DFT results

Formula  Functional  Remark  Result
surface step CH2CH(O)CHCH* + O* → CH2CH(O)CHC* + OH* on the (111) face of iridium  harmonic transition-state theory on RPBE//rev-vdW-DF2  -  lg(k_f/s⁻¹) at 200 °C, site-normalised, unit coverages 1.6; lg(k_f/s⁻¹) at 300 °C, site-normalised, unit coverages 3.6; lg(k_f/s⁻¹) at 400 °C, site-normalised, unit coverages 5.1; lg(k_rev/s⁻¹) at 300 °C, site-normalised, unit coverages 2.2
elementary step NH* + O* → OH* + N* on tetragonal WSi2(112) with Si termination  harmonic transition-state theory on RPBE//rev-vdW-DF2  the surface itself rearranges  lg(k_f/s⁻¹) at 200 °C, site-normalised, unit coverages 8.4; lg(k_f/s⁻¹) at 300 °C, site-normalised, unit coverages 9.2; lg(k_f/s⁻¹) at 400 °C, site-normalised, unit coverages 9.8
SiI3CH2CHCH2* → SiI2CH2CHCH2* + I* on Co/Si-terminated CoSi(100)  harmonic transition-state theory on RPBE//rev-vdW-DF2  -  log10 of the rate constant of the forward reaction in s⁻¹ at 200 °C 9.9; log10 of the rate constant of the forward reaction in s⁻¹ at 300 °C 10.3; log10 of the rate constant of the forward reaction in s⁻¹ at 400 °C 10.7; log10 of the reactive sticking probability at 300 °C -5.3
c-[C(CHCH3)CHCHCHCHCH]* + O* → c-[C(CHCH2)CHCHCHCHCH]* + OH* on Ru(0001)  harmonic transition-state theory on optB88-vdW//rev-vdW-DF2  the same calculation in rev-vdW-DF2 missed its lab check on barriers  lg(k_f/s⁻¹) at 200 °C, site-normalised, unit coverages -3.7; lg(k_f/s⁻¹) at 300 °C, site-normalised, unit coverages -0.9; lg(k_f/s⁻¹) at 400 °C, site-normalised, unit coverages 1.1; lg(k_rev/s⁻¹) at 300 °C, site-normalised, unit coverages 2.9